DFT results

## monoclinic Pt₃NiGe₂Si₂ (space group Pm), +2% (100) biaxial strain
PBEsol results
computed energy band gap: 0.00 eV